Computed values

crystal & space group & system & functional & remark & result \\
\hline
4H-SiC(0001) with bilayer-height steps and H termination away from the reaction site & - & reaction NH3(g) → NH2* + H* (dissociative adsorption) at two neighbouring atoms of a step's edge (bare C and bare C), periodic surface cell, 2.62 nm² & ωB97M-V//r2SCAN+rVV10 & r2SCAN+rVV10 missed its lab check on barriers; a spin crossing wasn't calculated & activation barrier from the adsorbed state 0.32 eV; TS energy vs. separated reactants -1.20 eV; activation energy for the back reaction 1.95 eV \\
gas-phase dissociative electron attachment e⁻ + SiMe3(NMe2) → SiMe2(NMe2) + CH3⁻ & - & - & PBE0-D3(BJ)//ωB97X-D3(BJ) & not checked against measurements & 0 K thermochemical threshold energy 3.77 eV \\
an isolated pair of neutral Cl and Ca atoms & - & lowest electronic state found, head-on collision, by centre-of-mass energy & scalar-relativistic MP2 & not checked against measurements & minimum approach distance at an energy of 1 eV 1.775 angstrom; minimum approach distance at an energy of 3 eV 1.701 angstrom; minimum approach distance at an energy of 10 eV 1.530 angstrom; minimum approach distance at an energy of 30 eV 1.278 angstrom; minimum approach distance at an energy of 100 eV 0.962 angstrom; minimum approach distance at an energy of 300 eV 0.713 angstrom \\
cubic InP & F4̄3m & Au on the In site (AuIn), defect conc. 1E20/cm³, zero charge, 2 unpaired e⁻ & HSE06 (partly with r2SCAN force constants) + T-matrix and Boltzmann transport & the same calculation in r2SCAN missed its lab check; leaves out scattering by the defect's spin or reorientation; from a small supercell, whose images affect the defect strongly & lattice thermal conductivity at 300 K with defect scattering from the mass difference only 34.0 W/m·K; lattice thermal conductivity κL at 300 K including only the force-constant perturbation of the defect 14.3 W/m·K \\